Computed values

| crystal | space group | system | theory | formation energy [eV/atom] |
|---|---|---|---|---|
| Se3Tl2 | C2/c | - | r²SCAN+rVV10 | -0.26 |
| La2SnS4 | Cc | - | r²SCAN+rVV10 | -1.92 |
| Ag2Lu5Pd4Y2 | I4/mmm | - | r²SCAN | -0.66 |
| IrNaO3 | Pmma | spin-paired calculation | r²SCAN | -1.16 |
| AuNiSr4 | P21/m | - | r²SCAN | -0.27 |
| AuYZn | Pnma | - | PBEsol | -0.71 |
| wurtz-kesterite Li2Se4SnZn | - | - | r²SCAN+rVV10 | -0.93 |
| B5CLa | P4mm | - | r²SCAN | -0.36 |
| GeMg2O4 | Pnma | - | r²SCAN | -2.55 |
| CaPt2Ga2 | I4/mmm | - | PBE | -0.82 |
| Mg5CuHg3 | P-31m | - | r²SCAN | -0.17 |
| KHTeO3 | P1 | - | r²SCAN+rVV10 | -1.37 |